We ran LDA (VWN) on Mo₃GeSi₅ [Cm, monoclinic] and found that its average DOS within approximately ±0.4 eV of the Fermi level is 0.144 states/eV per atom.

When HfPdNi₂Ge₂ [P4mm, tetragonal] is calculated with MS2, the average DOS within approximately ±0.4 eV of the Fermi level is 0.829 states/eV per atom.

We ran DFT (PBEsol) on a (112̄0)-oriented surface of CuAlTe₂ [R3̄m, rhombohedral] (d_slab = 6.0 Å) and found that its average DOS within approximately ±0.2 eV of the Fermi level is 0.409 states/eV per atom.

We ran DFT (PBE) on Sb substituting for Si in alpha-Pt₂Si (1 out of 8) (remark: doubtful: it includes the strain energy of another functional's geometry) and found that its substitution energy is 2.34 eV.

We ran DFT (PBEsol) on MgSc₃Ag₄ [Im3̄m, cubic] (remark: doubtful: the average over energy may be far from the value at the Fermi level itself, and can even change the other way) and found that its average DOS within approximately ±0.4 eV of the Fermi level is 0.855 states/eV per atom.

When a neutral N interstitial in Pt2Y [Fd-3m] (24-atom cell) is calculated with DFT-LDA, the maximum atomic displacement in the host lattice is 0.421 Å.

When the neutral S vacancy in HfSnSSe₃ [P3m1, trigonal] (24-site supercell) is calculated with PBE+D3(BJ) (remark: doubtful: the moment doesn't fit the electron count, so bands are partly filled on this k-mesh), the calculated energy of the lowest unoccupied state relative to the highest occupied state is 0.000 eV.

When a neutral Zn vacancy (site 3 of 3) in MgZnO2 [P3m1] (48-atom cell) is calculated with DFT (PBEsol) (remark: doubtful: the moment doesn't fit the electron count, so bands are partly filled on this k-mesh), the net spin magnetic moment per cell is 1.848 Bohr magnetons and the largest local spin magnetic moment μ_spin is 0.230 Bohr magnetons.

When HfOs₂ Laves phase is calculated with DFT (PBE), the atomic volume is 16.8 Å3/atom.

We ran r2SCAN meta-GGA on vanadium substituting for W in C15 HfW₂ [Fd3̄m, cubic] (1 out of 16) and found that its average DOS within approximately ±0.4 eV of the Fermi level is 0.447 states/eV per atom.

We ran r2SCAN meta-GGA on a 2D slab of Sn₂GeTe₃Se₃ and found that its average DOS within approximately ±0.4 eV of the Fermi level is 0.318 states/eV per atom.

We ran DFT-LDA on a (100)-oriented surface of FeB-type HfSi [Pnma, orthorhombic] (d_slab = 13.6 Å) and found that its workfunction is 2.66 eV.

When the (110) surface of InTe [Fm-3m] (8.7 Å film) is calculated with DFT-LDA, the workfunction is 4.53 eV.

When a 2D slab of NiSO [R3m, rhombohedral] (thickness 1 layer) is calculated with HSE06 hybrid DFT, the calculated direct band gap is 1.959 eV.

When a sheet of SnGeS2Se2 [Pm] (1 layer) is calculated with r2SCAN+rVV10 (remark: doubtful), the electron affinity χ is 5.47 eV.

When ordered Hf₀.₅Zr₀.₅N [C2/m, monoclinic] is calculated with r2SCAN+SOC (remark: doubtful: it includes the strain energy of another functional's geometry), the heat of formation is -1.92 eV atom⁻¹.

We ran DFT (PBEsol) on a neutral H interstitial in YNbO₄ [P2/c, monoclinic] (24-site supercell) and found that its net spin magnetic moment per cell is 1 Bohr magnetons.

We ran r2SCAN meta-GGA on a neutral O interstitial in CuGaS₂ [R3̄m, rhombohedral] (28-atom simulation cell, with respect to the elemental phases) and found that its formation energy is -1.01 eV.

We ran DFT (PBEsol) on Cd₂YBiO₄Br₂ [Pm, monoclinic] and found that its average bond length from Bi to its 4 closest atoms is 2.216 Å and its average bond length from Y to its 4 closest atoms is 2.203 Å.

We ran rigid-ion Morse (force field) on the (110) surface of rock-salt CaO [Fm-3m] (3.4 Å film) and found that its surface energy σ is 1.41 J m⁻². In the lab, CaO (Fm-3m) shows a mean surface energy of 1.31 J/m² (heat of solution).

When Hf₂ZrS₄Se₂ [C2/m, monoclinic] is calculated with rev-vdW-DF2 (remark: doubtful), the m_e* is 0.52 m_e.

When a 2D slab of ordered InSe₀.₇₅S₀.₂₅ [C2/m, monoclinic] (thickness 1 layer) is calculated with PBEsol+D3, the cleaving energy is 0.39 J m⁻².

When a 2D slab of tetradymite-type Bi₂SeTe₂ [R3̄m, rhombohedral] (3-layer-thick film) is calculated with MACE-MPA-0+D3(BJ) (machine-learned potential), the cleaving energy is 0.44 J m⁻².

When a (001)-oriented surface of V₂Cl [C222, orthorhombic] (d_slab = 23.0 Å) is calculated with DFT-LDA (remark: doubtful: it includes the strain energy of another functional's geometry), the surface energy σ is 4.41 J m⁻².

When Zn substituting for Al (site 5 of 6) in Al6PAs5 [Pm] (1 in 12) is calculated with PET-OMAD-S (machine-learned potential), the substitution energy is 1.04 eV.

When a sheet of InGaSSe [R3m] (2 layers) is calculated with HSE06@PBE, the calculated energy gap is 1.91 eV.

We ran DFT (PBEsol) on B₁₂P₆As₃BiSb₂ [Pm, monoclinic] and found that its B₄P₂AsSb–B₄P₂AsBi mixing energy (Pmm2 endmembers as reference) is 0.611 meV atom⁻¹.

We ran PBE+rVV10L on Ge substituting for Ga (site 2 of 2) in GaAlN2 [P3m1] (1 in 8) (remark: doubtful: it includes the strain energy of another functional's geometry) and found that its substitution energy is 2.54 eV.

When ordered Mg₂Si₀.₂₅Ge₀.₇₅ [Pm3̄m, cubic] is calculated with r2SCAN meta-GGA, the heat of formation is -0.31 eV atom⁻¹.

When ordered Si₂.₅Ge₁.₅C [Cm, monoclinic] is calculated with DFT (PBE), the lattice parameter a is 6.237 Å, the lattice constant b is 3.602 Å and the c is 15.17 Å.

When a 2D slab of Sb₂SeTe₂ [R3m, rhombohedral] (thickness 1 layer) is calculated with DFT-LDA (remark: doubtful: it includes the strain energy of another functional's geometry), the heat of formation is -0.08 eV atom⁻¹.

When a (100)-oriented surface of TaReSi₄ [C2/m, monoclinic] (d_slab = 15.8 Å) is calculated with WC, the average DOS within approximately ±0.2 eV of the Fermi level is 0.367 states/eV per atom.